DFT results

Ta2MoMnRu2 (I4mm) by DFT-r2SCAN (remark: doubtful: the cell and its end members may not have kept one structure) -> energy of mixing from Ta3MnRu2 and Mo3MnRu2 in the P4/mmm structure 56.82 meV/atom